r2SCAN gives an O atom (bonded to 4 Zn; 2.89 Å from the defect) at an O vacancy (charge 0; the missing O was bonded to 1 Ga and 2 Zn; nearest metals Zn at 1.6 Å, Ga at 1.7 Å, Zn at 1.8 Å, Zn at 2.7 Å and Zn at 3.3 Å) in amorphous-phase InGaZnO4 (remark: such values missed their lab check; a learned potential made the glass) an electric quadrupole coupling constant C_Q of the O-17 nucleus of -1.46 MHz and a quadrupole asymmetry parameter η of 0.14.
transition-state theory on ωB97M-V//r2SCAN+rVV10 predicts that the reaction O-H* + Ru(tmm)(CO)3 → O-Ru(CO)3(tmm·H)* (Ru(tmm)(CO)3 = tricarbonyl(trimethylenemethane)ruthenium) at a full inhibitor layer of (3-aminopropyl)triethoxysilane (bound by APTES + H* → SiC7H18NO2* + C2H6O; 1.4 per nm²) on non-crystalline SiO2 with 4.1 surface OH groups per square nanometer (cell footprint 1.45 nm², gas pressure set to 10 Pa) (remark: not checked against measurements; an unconfirmed saddle; one patch of a glass that a learned potential made; the slab has a lower form; with estimated vibrations) has a log10 of the first-order rate constant for reaction of the adsorbed species, in s⁻¹, at 250 °C of -5.6.